* extra O atom at an interstitial site near the amorphous HfO2/amorphous InGaZn4O7 interface, 2.8 Å into the amorphous InGaZn4O7 from interface 1, bonded to 1 In + 1 O + 1 Zn at charge +1, bonded to 1 Ga + 3 Zn at charge -2: HSE06 (remark: one site in one model; a metastable level; the glass itself may hold the carrier; the defect moves or rebonds away from this site; its depth differs with its charge; this method missed its lab check; includes rebonding) configuration-coordinate difference ΔQ between the 0 and -1 charge states 22.2 amu^½ Å
* amorphous indium gallium zinc oxide with an atomic ratio of In:Ga:Zn = 1:1:2, O atom (neighbours Ga at 1.91 Å (which has 5 O), Zn at 1.92 Å (4 O), In at 2.09 Å (6 O), Zn at 2.43 Å (5 O)), non-defective cell, melt-quench realization 3, spectrum broadened by 1 eV, photon energies calibrated using the experimental ZnO peak: LAK with a full core hole on r²SCAN geometries (remark: not checked against measurements; a learned potential made the glass) oxygen K-edge photoabsorption cross section at peak 1 of 4 0.81 Mb, σ_peak (O K-edge, 2nd of 4 peaks) 0.68 Mb, oxygen K-edge X-ray absorption cross section at peak 3 of 4 0.93 Mb, cross section at the 4th of 4 maxima in the O K-edge XANES 0.34 Mb
* a free-standing (110) film of 6 cation layers cut from tetragonal (P42/nmc) HfO2, indexed on a 3.6 × 3.6 × 5.2 Å cell, with 2 HCl taken up on each face per 26 Å² cell: HSE06 on r²SCAN+rVV10 geometries (remark: not checked against measurements) E_rel of the parent crystal (reference: bulk monoclinic P21/c) 154.7 meV per cation
* N_O in low-density a-InGaZnO4 (5.24 g/cm³), 5-site mean, nearest neighbours of the replaced O: 2 Ga, 1 Zn: HSE06 (remark: a learned potential made the glass; not checked against measurements, and a related check on crystals missed) O-vacancy filling reaction energy vs. ½N2 (q_empty = 0, q_filled = -1, EF at CBM, favorable below zero) 0.34 eV